DFT results

amorphous InGaZnO4 of low density (5.53 g/cm³), In atom (neighbours O at 2.10, 2.11 and 2.13 Å; nearest metal Zn at 3.08 Å; 2.24 Å from the defect) with the most spin in its sphere at an O vacancy holding one H (charge 0; as H on metal; the missing O was bonded to 1 In, 1 Ga and 2 Zn; nearest metals Ga at 1.9 Å, Zn at 2.0 Å, In at 2.2 Å, Zn at 2.7 Å and Ga at 3.5 Å); HSE06 on r²SCAN geometries (remark: a learned potential made the glass; it may ionize in a larger cell; this form is never the stable one in HSE06); net s spin on the atom (in its PAW sphere) 0.238 electrons; net p spin on the atom (in its PAW sphere) 0.082 electrons; net d spin on the atom (in its PAW sphere) 0.000 electrons